compound & system & method & remark & quadrupole coupling constant C_Q of ¹¹⁵In [MHz] & quadrupole asymmetry parameter η \\
\hline
amorphous InGaZnO4 with a low mass density of 5.24 g cm⁻³ & In atom (bonded to 6 O; 2.62 Å from the defect) at interstitial H (charge +1; as a hydroxyl; nearest metals In at 2.6 Å, In at 2.6 Å, In at 2.9 Å, Ga at 3.1 Å and In at 3.1 Å) & r2SCAN & such values missed their lab check, which had only other elements; a learned potential made the glass & -103 & 0.80 \\